monoclinic C10H6CdN10O6 in #15 | r²SCAN+rVV10 | bulk modulus: 20 GPa
tetragonal CaTi4O9 in #85 | r2SCAN meta-GGA | bulk modulus: 41 GPa
orthorhombic Ba2IrCuAl4 in #38 | r2SCAN meta-GGA | bulk modulus: 55 GPa
triclinic Sc(NH3)Cl3 in #2 | r²SCAN+rVV10 | bulk modulus: 17 GPa
SrNbV2O8 in P-3m1 | r²SCAN+U | bulk modulus: 77 GPa
monoclinic PtIrTe4 in #10 | r²SCAN+rVV10 | bulk modulus: 61 GPa
hexagonal Hf4SbAs2P in #187 | r2SCAN meta-GGA | bulk modulus: 131 GPa
tetragonal Mn2PdPt9 in #123 | r2SCAN meta-GGA | bulk modulus: 233 GPa
cubic HfMn4Al in #216 | r2SCAN meta-GGA | bulk modulus: 84 GPa
SrAu4Ge2 in C2/m | r2SCAN meta-GGA | bulk modulus: 78 GPa
tetragonal CoPt4 in #139 | r2SCAN meta-GGA | bulk modulus: 254 GPa
tetragonal NiIr2Zn4 in #139 | r2SCAN meta-GGA | bulk modulus: 173 GPa